DFT results

Task: estimate the r2SCAN meta-GGA result for an In atom (bonded to 6 O at 2.06 to 2.41 Å) in a-In–Ga–Zn–O with cation ratio In:Ga:Zn = 2:1:2 (sample 5, generated by quenching, no defect introduced) (remark: such values missed their lab check, which had only other elements; a learned potential made the glass).
Answer: nuclear quadrupole interaction constant C_Q(¹¹⁵In) 230 MHz and EFG asymmetry parameter η 0.71

Task: estimate the HSE06 on r2SCAN geometries result for an In atom (bonded to 5 O; 2.64 Å from the defect) at an O vacancy holding two H (charge 0; as one H on metal and a hydroxyl; the missing O was bonded to 3 In; nearest metals In at 2.0 Å, In at 2.2 Å, In at 2.3 Å, Zn at 3.0 Å and In at 3.2 Å) in InGaZnO4 in the amorphous state (remark: such values missed their lab check, which had only other elements; a learned potential made the glass; includes a lasting rearrangement of the glass).
Answer: nuclear quadrupole interaction constant C_Q(¹¹⁵In) -217 MHz